DFT results

With PBEsol, we obtain for Ti substituting for Zr in ZrPd2Cu (Pmmn) (1 in 8) an energy of substitution of 0.47 eV. With vdW-DF-cx, we obtain for Sn substituting for Sb (site 6 of 6) in Sb6Se2Te7 (P1) (1 in 12) (remark: doubtful: it includes the strain energy of another functional's geometry) an energy of substitution of -0.27 eV. Calculations on S substituting for O (next to 2 Ru and 1 W) in RuWO5 (Amm2) (1 in 20) with r2SCAN+rVV10 (remark: doubtful: the cells may differ in a second way, such as a distortion that only some of them made, so their differences needn't come from the stated change) yield an energy of substitution of 2.77 eV. Calculations on As substituting for O (6-fold site) in tetragonal SrTiO3 (I4/mcm) (1 in 24) with MACE-MPA-0 (machine-learned potential) yield an energy of substitution of 8.22 eV. Calculations on platinum-site zinc in Pt<sub>2</sub>SnSr<sub>5</sub> (Fmmm) (1/8 substitution) with BEEF-vdW (remark: doubtful: it includes the strain energy of another functional's geometry) yield an energy of substitution of 1.61 eV. Calculations on silicon-site rhenium in CaF2-type NiSi<sub>2</sub> (1/32 substitution) with AM05 (remark: doubtful: it includes the strain energy of another functional's geometry) yield an energy of substitution of 1.15 eV. Calculations on silicon-site copper (10-fold site) in Si<sub>3</sub>Ta<sub>5</sub> (Fmmm) (1/12 substitution) with r2SCAN yield an energy of substitution of 1.45 eV. Calculations on Si substituting for Sn (site 2 of 2) in BeCdSn2As4 (I-4) (1 in 8) with r2SCAN yield an energy of substitution of -0.02 eV. Calculations on Nb substituting for Sc in CaScPt2Ga2 (P-3m1) (1 in 6) with HSE06 yield an energy of substitution of 1.57 eV. Calculations on P substituting for O (site 5 of 6) in Bi2Ti4O11 (P-1) (1 in 22) with mBEEF (remark: doubtful: it includes the strain energy of another functional's geometry) yield an energy of substitution of 7.05 eV. With r2SCAN, we obtain for rubidium-site barium in ordered Cs<sub>1.5</sub>Rb<sub>0.5</sub>KBi (P3m1) (1/4 substitution) an energy of substitution of -0.14 eV. Calculations on sulfur-site bismuth in Cu<sub>3</sub>LaS<sub>3</sub> (R-3) (1/12 substitution) with r2SCAN yield an energy of substitution of 3.25 eV. Calculations on silver-site lead in AgPd<sub>5</sub>Si (P4/mmm) (1/4 substitution) with PET-MAD-S 1.6 (machine-learned potential) yield an energy of substitution of -1.24 eV. Calculations on Bi substituting for Te (next to 1 Cd and 3 Zn) in Cd2Zn2S3Te (P3m1) (1 in 6) with vdW-DF (remark: doubtful: it includes the strain energy of another functional's geometry) yield an energy of substitution of 1.82 eV. Calculations on tungsten-site iridium in BW (C2/c) (1/14 substitution) with rev-vdW-DF2 (remark: doubtful: it includes the strain energy of another functional's geometry) yield an energy of substitution of 1.45 eV. With SCAN+rVV10, we obtain for selenium-site antimony (site 2 of 2) in ordered ZnSe<sub>0.5</sub>Te<sub>0.5</sub> (Pmm2) (1/6 substitution) (remark: doubtful: it includes the strain energy of another functional's geometry) an energy of substitution of 2.29 eV. Calculations on iridium-site palladium in Al<sub>4</sub>CoIrNi<sub>2</sub> (R-3m) (1/4 substitution) with PBEsol yield an energy of substitution of 0.08 eV. Calculations on oxygen-site germanium (2-fold site) in benitoite-type BaO<sub>9</sub>Si<sub>4</sub> (1/18 substitution) with r2SCAN (remark: doubtful: two programs disagree under PBEsol) yield an energy of substitution of 9.37 eV. Calculations on tantalum-site tungsten in CuGaTa<sub>4</sub> (P4/mcc) (1/16 substitution) with HSE06 yield an energy of substitution of 0.72 eV. With TM, we obtain for As substituting for Te (site 2 of 2) in WMo2Se2Te4 (P-6m2) (1 in 16) (remark: doubtful: it includes the strain energy of another functional's geometry) an energy of substitution of 0.78 eV. Calculations on aluminum-site indium in AlCo<sub>2</sub>Si<sub>2</sub> (P-3m1) (1/9 substitution) with optB88-vdW (remark: doubtful: it includes the strain energy of another functional's geometry) yield an energy of substitution of 2.26 eV. Calculations on Ru substituting for Fe in VFeIrPt (Pmmm) (1 in 8) with MACE-MPA-0 (machine-learned potential) yield an energy of substitution of 0.01 eV. With SevenNet-0 (machine-learned potential), we obtain for molybdenum-site lead (site 2 of 3) in Mo<sub>5</sub>Ti<sub>2</sub> (R-3m) (1/20 substitution) an energy of substitution of 1.88 eV. Calculations on magnesium-site lead in α-C<sub>3</sub>Mg<sub>2</sub> (1/16 substitution) with PBEsol yield an energy of substitution of 3.26 eV.